Simulation summary

Task: estimate the LC-ωPBE-D3(BJ)/SMD//B3LYP-D4 result for the aqueous cleavage of the B-O bond of B(OH)2-OSi(OH)3 (a cluster model of borosilicate glass) by H2SO4 (3 further explicit waters, etchant at 1 mol/L, its parts already together, associative path) (remark: this method missed its lab check).
Answer: G_rel of the product complex (25 °C, reference: infinitely separated reactants) 41.4 kJ/mol

Task: estimate the r2SCAN+rVV10 result for an F atom (bonded to Si, and to Ru of the surface) of intact adsorbed SiMe3F on Ru(0001) with a quarter monolayer of atomic oxygen adsorbed at hcp hollows in a (2×2) arrangement (adsorbed at an areal density of 0.99/nm²).
Answer: r(F-Si) 1.65 Å, F(adsorbate)-Ru(surface) bond distance 2.27 Å and vertical distance above the highest heavy atom of the adsorbate-free surface 1.1 Å

Q: What does RPBE//r2SCAN+rVV10 give for the reaction In(tfac)2* + Htfac(g) → In(tfac)3* + H* (on O) (tfac = trifluoroacetylacetonate) at a top In atom (originally bonded to 5 O) on bare bixbyite In2O3(111) (1.78 nm² cell) (remark: not checked against measurements; a state may be metastable; crowded by its periodic images)?
A: The reaction energy of the ligand uptake step is 0.24 eV.

Task: estimate the r2SCAN ΔSCF on r2SCAN+rVV10 geometries result for an O atom (in Cl3MoO; bonded to Mo) of the adsorbed product of the step MoOCl4 → MoOCl3* + Cl* on clean (111) surface of copper (adsorbed at an areal density of 1.14/nm²) (remark: its lab check passed, but had no case like this; may be in another magnetic state; the product may have lower forms).
Answer: O 1s binding energy (referenced to the Fermi level, calibrated to one measured line) 529.71 eV

Q: What does ωB97M-V//ωB97X-D3(BJ) give for the precursor complex in the gas-phase ligand metathesis of GaF₃ with AlH(CH₃)₂ giving GaHF₂ and Al(CH₃)₂F (singlet state) (remark: not checked against measurements)?
A: The ΔH(298 K) relative to separated reactants is -192.9 kJ/mol.

Q: What does LAK on r2SCAN geometries give for an H atom (neighbours Zn at 1.62 Å (which has 3 O), Zn at 1.89 Å (3 O), Zn at 2.24 Å (4 O); nearest O at 2.62 and 2.66 Å) at an O vacancy holding one H (charge 0; as H on metal; the missing O was bonded to 1 Ga and 3 Zn; nearest metals Zn at 1.7 Å, Zn at 1.9 Å, Zn at 2.3 Å, Ga at 2.7 Å and Zn at 3.3 Å) in amorphous Ga-Zn oxide (Ga:Zn = 1:2) (remark: a learned potential made the glass; this form is never the stable one in HSE06)?
A: The s-channel spin population in the atom's projector augmented-wave sphere is 0.006 electrons.

Task: estimate the HSE06 on r2SCAN geometries result for an O atom (bonded to 1 In, 1 Ga and 2 Zn; 3.08 Å from the defect) at interstitial H (charge -1; as a hydroxyl; nearest metals Ga at 2.4 Å, Zn at 2.6 Å, In at 2.8 Å, Ga at 3.1 Å and Zn at 3.3 Å) in amorphous InGaZnO4 (remark: such values missed their lab check; a learned potential made the glass; metals trap two of the electrons, and in HSE06 such forms are almost never as stable as charge +1; includes a lasting rearrangement of the glass).
Answer: ¹⁷O quadrupole coupling C_Q (eQV_zz/h) -4.02 MHz

Task: estimate the RPBE//r2SCAN+rVV10 result for the reaction HfI4 → HfI3* + I* on clean TiN(100) (1.16 nm² periodic slab model) (remark: r2SCAN+rVV10 missed its lab check on barriers).
Answer: activation barrier from the adsorbed state 0.95 eV and transition-state energy relative to the separated reactants -0.38 eV

Q: What does HSE06 on r2SCAN+rVV10 geometries give for wurtzite-structure AlN with 8.33% of its cation sites occupied by Sc ((0001) film, equibiaxial strain -1%, one SQS realization, cell contents Al₄₄Sc₄N₄₈) (remark: this method missed its lab check)?
A: The calculated E_gap (counting any defect levels) is 5.69 eV.

Task: estimate the rev-vdW-DF2 result for the band of the O-H stretch of OH bonded to three Hf (one mode per cell) at the reacting site after the step O-H* + HfCl4 → O-HfCl3* + HCl on hydroxylated monoclinic HfO₂(001) (bridging OH density 7.6 nm⁻²) (slab model with a cell area of 1.1 nm²) (remark: such values missed their lab check in r2SCAN+rVV10; the product may have lower forms).
Answer: harmonic vibrational wavenumber ν̃ 3613 cm^-1

Q: What does rev-vdW-DF2 give for H atom transfer from adsorbed COH to the Si-terminated NiSi₂(111) surface, leaving CO*?
A: The transition-state O–H bond length for the bond being broken is 1.28 Å, the TS imaginary mode frequency with a frozen slab (absolute value) is 1464 cm^-1, the net QTAIM charge on the adsorbate in the transition state is -1.26 e and the ΔZPE‡ (forward) is -0.18 eV.

Q: What does a collision-limit estimate on PBE0-D3(BJ) give for the gas-phase reaction [InCl2(NMe2)]2 → 2 InCl2(NMe2) (remark: not checked against measurements)?
A: The log10 of the upper-bound first-order rate constant (s⁻¹) in the high-pressure limit at 200 °C is -5.9, the log10 of the upper-bound first-order rate constant (s⁻¹) in the high-pressure limit at 300 °C is -1.3 and the log10 of the upper-bound first-order rate constant (s⁻¹) in the high-pressure limit at 400 °C is 1.8.

Task: estimate the rev-vdW-DF2 result for the cyclo[CH(SiI₂)CHCHCHCH] ring adsorbed on Si-terminated PtSi(011) (b < a < c setting).
Answer: closest I(ads)–Si(surf) contact 3.06 Å, closest Si(ads)–Pt(surf) contact 2.37 Å, closest C(ads)–Si(surf) contact 1.97 Å, r_max(I–Si), adsorbate-internal bonds 2.56 Å, Si–C bond length in the adsorbate 1.89 Å and length of the longest C-C bond within the adsorbed species 1.56 Å

Task: estimate the r2SCAN+rVV10//rev-vdW-DF2 result for the reaction MoCp2* → Mo(cyclo[CCHCHCHCH])(Cp)* + H* on Mo(321) (remark: the same calculation in rev-vdW-DF2 missed its lab check).
Answer: activation barrier relative to the adsorbed reactant 0.56 eV

Task: estimate the r2SCAN+rVV10//rev-vdW-DF2 result for the reaction CH₂CH* → CH₂* + CH* on Ru/Si-terminated CsCl-type RuSi(110) (remark: the same calculation in rev-vdW-DF2 missed its lab check).
Answer: activation barrier relative to the adsorbed reactant 1.63 eV

Task: estimate the PBEsol on r2SCAN+rVV10 geometries result for a shorted capacitor of polar (Pca21) Hf0.5Zr0.5O2 (001) between Ti-ended TiN(111) electrodes (8 cation planes thick, ordered alloy, at +2% biaxial strain, rock-salt TiN strained to fit the film, abrupt single-domain model, polarization counted from cubic fluorite) (remark: the same calculation in r2SCAN+rVV10 missed its lab check; a band edge is near the Fermi level in r2SCAN+rVV10, so carriers may spill into the film; includes any change in the interface's bonding).
Answer: ΔΦB for electrons (P away from electrode − P toward electrode) 0.38 eV

Task: estimate the LAK result for alpha-elemental tantalum (remark: not checked against measurements).
Answer: resistivity–mean free path product, constant-λ approximation 4.54 ×10⁻¹⁶ Ω m²

Q: What does LDA give for the ferroelectric orthorhombic phase of HfO₂ with 75% Zr on cation sites, the dopants filling neighbouring cation layers perpendicular to [100] one after another (Pbcm-mediated uniform switching, O displaced through the metal planes, Zr₂₄Hf₈O₆₄ supercell, no external stress) (remark: the same calculation in r2SCAN+rVV10 missed its lab check; real films switch at far lower fields)?
A: The Ec (intrinsic, max. path slope, forward) is 15.2 MV/cm and the intrinsic coercive field for backward switching, from the steepest slope of the energy path is 15.2 MV/cm.

Task: estimate the HSE06 result for a Si dangling bond (backed by three Si, a model of the Pb1 centre) near the interface of Si₄O₅N₂/Si(001) interface (1.0 Å into the Si from interface 2, total charge 0, reaction: Si-H + H2O → Si-OH + H2) (remark: one path at one site in one model; the bonds that change differ from those named; not checked against measurements).
Answer: IS energy vs. isolated neutral passivated site + H₂O(g) -0.08 eV and energy of the transition state with respect to a lone neutral passivated site and a free H₂O molecule 1.88 eV

Q: What does RPBE give for Cl_Ti at the (131) twin boundary in C54 TiSi₂ (one impurity atom per 0.73 nm², a being the shortest cell edge and c the longest) (remark: not checked against measurements; the solute relaxes over 1 Å off that site)?
A: The E_seg,min (from a substitutional site in bulk TiSi₂, negative if bound) is -1.21 eV.

Task: estimate the r2SCAN+rVV10 with PBEsol's Born charges and ε∞ result for perovskite BaTiO3 with 1 Ba for Ti and 1 O vacancy in 8 formula units (lowest arrangement found, stress-free, space group Cm, pseudocubic axes a ≤ b ≤ c, single domain at 0 K and fixed strain) (remark: this method missed its lab check; a very soft mode makes the permittivity uncertain along one axis; the cell is polar, so this may be a frozen ferroelectric's response).
Answer: average static dielectric constant 51.7, static dielectric constant ε0 in the a direction 68.6, b-axis static dielectric constant 68.6 and static dielectric tensor component εcc 17.8

Q: What does B2GP-PLYP-D3(BJ)//ωB97X-D3(BJ) give for the gas-phase ion-pair formation e⁻ + MoCl(OEt) → Mo(OEt)⁺ + Cl⁻ + e⁻ (remark: not checked against measurements)?
A: The thermodynamic threshold energy at 0 K is 7.80 eV.

Task: estimate the B2GP-PLYP-D3(BJ)//ωB97X-D3(BJ) result for gaseous MoCp(OMe) (name: (cyclopentadienyl)(methoxo)molybdenum) (remark: not checked against measurements).
Answer: IE_v 6.14 eV and ionization energy (adiabatic) 5.94 eV

Task: estimate the PBE0-D3(BJ) result for the gas-phase reaction MgCl(OMe) → MgCl + OMe.
Answer: Mg-O bond length to the leaving ligand in the reactant 1.749 Å, overall Wiberg-Mayer bond order between the leaving ligand and the rest of the complex 0.30, relaxed force constant of the breaking bond 380 N/m, sum of Bader atomic charges over the leaving ligand in the reactant -0.88 e and electronic bond dissociation energy without fragment relaxation 378 kJ/mol